DFT results

Calculations on a hafnium self-interstitial in monoclinic hafnium oxide [P21/c] (net spin 0 μB at charge +2 and 1 μB at charge +1) with HISS (remark: a lower electronic state was found; the host also self-traps holes; such values missed their lab check) yield a photon energy of vertical emission on hole capture at charge +1, if radiative of 4.11 eV and a vertical optical ionization energy, hole to the valence band, initial charge state +2 of 5.79 eV.

With DD-r2SCAN, we obtain for the carbon vacancy in 4H-silicon carbide (on the quasi-cubic site of C, net spin 0 μB at charge +2 and 1 μB at charge +1) (remark: such values missed their lab check) a vertical photoluminescence energy for electron capture at charge +2 of 1.19 eV, a vertical defect-to-conduction-band transition energy, initial charge +1 of 2.38 eV, a photon energy of vertical emission on hole capture at charge +1, if radiative of 1.13 eV and a vertical optical ionization energy, hole to the valence band, initial charge state +2 of 2.31 eV.

With DD-r2SCAN, we obtain for a substitutional rhenium impurity at the silicon site in β-silicon nitride (net spin 0 μB at charge -1 and 1 μB at charge -2, in a metastable form at charge -1) (remark: one charge is never the lowest (negative U); such values missed their lab check) a vertical photoluminescence energy for electron capture at charge -1 of 3.04 eV, a vertical defect-to-conduction-band transition energy, initial charge -2 of 4.84 eV, a photon energy of vertical emission on hole capture at charge -2, if radiative of 2.11 eV and a vertical optical ionization energy, hole to the valence band, initial charge state -1 of 3.91 eV.